Computed values

orthorhombic Cs2Rb2Br3I (Cmmm, orthorhombic) by r2SCAN+D3(BJ)-ATM => relative permittivity εr (electronic contribution, averaged over directions) 2.484, long-wavelength refractive index n∞ averaged over polarisation directions 1.576
Na2YBiTe2Se2 (P2/m) by PBEsol => relative permittivity εr (electronic contribution, averaged over directions) 8.969, long-wavelength refractive index n∞ averaged over polarisation directions 2.995
hexagonal RbICl2 (P63/mmc, hexagonal) by PBEsol => relative permittivity εr (electronic contribution, averaged over directions) 2.572, long-wavelength refractive index n∞ averaged over polarisation directions 1.604, double refraction (ne − no) 0.446
cubic LiAg3TiSe4 (lithium silver titanium selenide) (P-43m, cubic) by r2SCAN+D3(BJ)-ATM => relative permittivity εr (electronic contribution, averaged over directions) 6.119, long-wavelength refractive index n∞ averaged over polarisation directions 2.474, double refraction (ne − no) 0.000
Zn5S3Te2 (I-4m2) by PBEsol (remark: doubtful) => relative permittivity εr (electronic contribution, averaged over directions) 7.504, κl,avg (300 K) 8.285 W/(m·K), κL (⊥ c, 300 K) 9.593 W/(m·K), isotropic average of the lattice thermal conductivity tensor at 300 K in the absence of isotopic disorder 8.573 W/(m·K), long-wavelength refractive index n∞ averaged over polarisation directions 2.739
rhombohedral CaPdSb2O6 (R3, rhombohedral) by PBEsol (remark: doubtful) => relative permittivity εr (electronic contribution, averaged over directions) 7.161, long-wavelength refractive index n∞ averaged over polarisation directions 2.676
triclinic K6B2SbAsP2 (P1, triclinic) by PBEsol => relative permittivity εr (electronic contribution, averaged over directions) 4.849, long-wavelength refractive index n∞ averaged over polarisation directions 2.202
LaPbSbO6 (P312), +2% biaxial strain in the (11-20) plane by SOGGA11 => relative permittivity εr (electronic contribution, averaged over directions) 3.971, long-wavelength refractive index n∞ averaged over polarisation directions 1.993